Calculations on a sheet of GeSb2Te4 (-1% uniaxial strain along a shortest lattice vector) with MACE-MPA-0 (machine-learned potential) yield an E_strain of 0.408 meV per atom and a 2D uniaxial stress σ (positive in tension) of -0.579 N/m. Calculations on triclinic Ag4Zn2SnSiO8 (P1) ((100) biaxial strain, ε = -1.6%) with MACE-MPA-0 (machine-learned potential) yield an E_strain of 2.123 meV per atom and a mean in-plane stress (negative in compression) of -1.439 GPa. With PET-OMat-S (machine-learned potential), we obtain for orthorhombic uranium boron carbide (Cmcm) (+2.4% equibiaxial strain in (001), other strain components zero) an E_strain of 19.64 meV per atom and a mean in-plane stress (negative in compression) of 10.44 GPa. With r2SCAN+D3(BJ), we obtain for CS2 (P42/mnm) (+1.5% biaxial strain in the (001) plane) an E_strain of 0.164 meV per atom and a mean in-plane stress (negative in compression) of 0.066 GPa. With PET-MAD-S 1.6 (machine-learned potential), we obtain for Y6N5F (C2/m) (-1% biaxial strain in the (001) plane) an E_strain of 2.729 meV per atom and a mean in-plane stress (negative in compression) of -3.109 GPa. Calculations on monoclinic PdCo3SiGe3 (Cm) ((100) biaxial strain, ε = -0.8%) with MACE-MPA-0 (machine-learned potential) yield an E_strain of 1.105 meV per atom and a mean in-plane stress (negative in compression) of -1.608 GPa. With EAM (force field), we obtain for Ni3CuAl2 (P3m1) (+1.2% biaxial strain in the (11-20) plane) (remark: doubtful: it relaxed to a cell whose proportions differ from the given one's by over 8%) an E_strain of 1.498 meV per atom and a mean in-plane stress (negative in compression) of 1.558 GPa. With DFT (PBEsol), we obtain for orthorhombic Ga4AlAs2Sb3 (Imm2) ((100) biaxial strain, ε = +2%) an E_strain of 7.467 meV per atom and a mean in-plane stress (negative in compression) of 2.337 GPa. Calculations on orthorhombic CoFe (Cmme) (+2.25% [010]/[100] shear strain) with MACE-MPA-0 (machine-learned potential) yield an E_strain of 2.468 meV per atom and a shearing stress of 3.039 GPa. Calculations on rhombohedral CaAl2As2 (R-3m) (+5.4% [1-100]/[11-20] shear strain) with r2SCAN meta-GGA yield an E_strain of 10.99 meV per atom and a shearing stress of 2.792 GPa. Calculations on orthorhombic VRh (Cmmm) (-3% equibiaxial strain in (001), other strain components zero) with PET-OMat-S (machine-learned potential) yield an E_strain of 42.70 meV per atom and a mean in-plane stress (negative in compression) of -18.09 GPa. Calculations on tetragonal HfZrPt2Pd4 (P4/mmm) ((110) biaxial strain, ε = -1.6%) with r2SCAN meta-GGA yield an E_strain of 8.313 meV per atom and a mean in-plane stress (negative in compression) of -5.387 GPa. Calculations on SC16 gallium(III) arsenide (uniaxial strain ε = -3% along [111]) with Tersoff (force field) yield an E_strain of -1.380 meV per atom and a longitudinal stress in uniaxial tension (+) or compression (−) of 1.174 GPa. Calculations on tetragonal NaGaTe2 (P-4m2) (+1% equibiaxial strain in (001), other strain components zero) with vdW-DF-C09 yield an E_strain of 1.262 meV per atom and a mean in-plane stress (negative in compression) of 0.579 GPa. Calculations on orthorhombic RuGa2 (Fddd) ((001) biaxial strain, ε = +0.5%) with DFT (PBEsol) yield an E_strain of 0.508 meV per atom and a mean in-plane stress (negative in compression) of 1.521 GPa. With r2SCAN meta-GGA, we obtain for hexagonal SrIr3Ga2 (P6/mmm) (+3.38% [1-100]/[11-20] shear strain) an E_strain of 5.348 meV per atom and a shearing stress of 2.816 GPa.